Crystal  Symmetry  Case  Functional  Computed minimum direct energy gap [eV]
Ba₂HfOS₃  Immm  -  HSEsol  2.508
BeCdSSe(112̄0) surface  P3m1  17.1 Å film  DFT-LDA  1.213